Formula, Space group, Theory, m_h* (harmonic average over directions) [m_0]
Al₂AsInP₂, I4̄m2, mTASK, 0.319